[r2SCAN] CdZn2O3 (P21), Ni substituting for Zn (site 2 of 2), 1 in 8: substitution energy = 1.65 eV
[MACE-MPA-0+D3(BJ) (machine-learned potential)] InGa5N6 (P3m1, No. 156), Si_Ga defect (site 1 of 5), sublattice concentration 1/15: substitution energy = -0.88 eV
[r2SCAN+D3(BJ)] CdI2-type SnSe2, In_Sn defect, sublattice concentration 1/9 (remark: doubtful: it includes the strain energy of another functional's geometry): substitution energy = 0.40 eV
[PBE] In3Ga3PAs5 (R3, No. 146), Si_In defect (site 3 of 3), sublattice concentration 1/12 (remark: doubtful: it includes the strain energy of another functional's geometry): substitution energy = 0.49 eV
[PBE] Nb2AsP (Imm2, No. 44), Te_P defect, sublattice concentration 1/9: substitution energy = 2.10 eV
[PET-OMat-S (machine-learned potential)] 211 MAX phase Ti2AlC, B_C defect, sublattice concentration 1/8: substitution energy = 1.43 eV
[PBE] Ge3N4 (P31c), C substituting for N (site 3 of 4), 1 in 16: substitution energy = 2.17 eV
[r2SCAN] Ti5Nb (P6/mmm, No. 191), Sc_Ti defect (14-fold site), sublattice concentration 1/30: substitution energy = 0.24 eV
[PET-OMat-S (machine-learned potential)] WTe2, Sc_W defect in a sheet, sublattice concentration 1/12: substitution energy = -1.86 eV
[PBE] MoZn7 (Fm-3m, No. 225), Li_Zn defect (next to 12 Zn), sublattice concentration 1/28 (remark: doubtful: it includes the strain energy of another functional's geometry): substitution energy = -1.11 eV
[r2SCAN] Ca3CdO4 (Cmmm, No. 65), P_O defect (next to 5 Ca and 1 Cd), sublattice concentration 1/16: substitution energy = 7.23 eV
[WC] Ga3AsSb2 (P3m1, No. 156), S_Sb defect (site 2 of 2), sublattice concentration 1/8 (remark: doubtful: it includes the strain energy of another functional's geometry): substitution energy = -0.38 eV